DFT results

formula & system & functional & remark & result \\
\hline
hydroxylated monoclinic HfO2(-111), with 2.3 terminal OH and 2.3 bridging OH per nm² & N atom (in C2CoNO3; bonded to O and Co) of the adsorbed product of the step Co(CO)3(NO) → Co(CO)2(NO)* + CO, coverage 0.76 per nm² & r2SCAN ΔSCF on r2SCAN+rVV10 geometries & not checked against measurements; the product may have lower forms; less sure, as electrons probably drifted into a level that the hole pulls down & N 1s binding energy shift relative to N bonded to O and Co in gas-phase Co(CO)3(NO) -1.89 eV; ΔE_final N 1s vs. N bonded to O and Co in Co(CO)3(NO) vapour -1.34 eV \\
wurtzite aluminium nitride & Ge dopant on an Al site complexed with a Hf dopant on an Al site, charge 0, atom: N with 3 Al at 1.80 to 2.00 Å and 1 Hf at 2.00 Å, 2.0 Å from the defect & PBEsol ΔSCF on r2SCAN geometries & such values missed their lab check & ΔBE(N 1s) vs. defect-free bulk -1.33 eV \\
Si3N4/Al0.25Ga0.75N (polar faces) & N atom (bonded to 2 Si at 1.74 to 1.75 Å and 1 Ga at 1.96 Å; 0.0 Å from the defect's centre; 1.3 Å into the amorphous Si3N4 from the interface at the metal face (0001) of Al0.25Ga0.75N) at an N dangling bond (backed by two Si and one Ga) (charge 0; spin moment 1 μB; 1.3 Å into the amorphous Si3N4 from the interface at the metal face (0001) of Al0.25Ga0.75N) in a stack & HSE06 ΔSCF & atoms' shifts narrowly missed their lab check; one small model of the interface; the mean of any spin-split line; the carrier is trapped on other atoms nearby; includes this model's interface dipole & N 1s CLS vs. the mean BE in the defect-free Al0.25Ga0.75N interior -0.43 eV \\
Si3N4/GaN (polar faces) & N atom (bonded to 4 Ga at 1.90 to 2.01 Å; 2.3 Å from the defect's centre; 6.0 Å into the GaN from the interface at the N face (000-1) of GaN) at interstitial H (charge -1; 4.6 Å into the GaN from the interface at the N face (000-1) of GaN) in a stack & r2SCAN ΔSCF on HSE06 geometries & atoms' shifts narrowly missed their lab check; one small model of the interface & N 1s core-level shift (CLS) referenced to the same atom in the defect-free cell -0.69 eV \\